Computed values

We ran HSE06 hybrid DFT on Hg2Cd3S2Te3 (Imm2) and found that its electron effective mass m* is 0.07 m_e. When trigonal TiSn2S3Se3 (P3m1) is calculated with HSE06+D3(BJ), the electron effective mass m* is 0.68 m_e. When MgBiO3 (R-3) is calculated with r2SCAN meta-GGA, the electron effective mass m* is 0.68 m_e. When Cs3CuF6 (P-1) is calculated with r²SCAN+D3(BJ)-ATM (remark: doubtful), the electron effective mass m* is 2.23 m_e. When monoclinic BaSr2Tl3S3Cl3 (Cm) is calculated with DFT-LDA, the electron effective mass m* is 0.32 m_e. We ran optPBE-vdW on tetragonal AgZn2AlTe4 (I-42m) and found that its electron effective mass m* is 0.08 m_e. When monoclinic Ag3TaS2Te2 (C2) is calculated with r2SCAN meta-GGA (remark: doubtful), the electron effective mass m* is 0.58 m_e. When cubic LiYPdSn (F-43m) is calculated with WC (remark: doubtful), the electron effective mass m* is 0.67 m_e.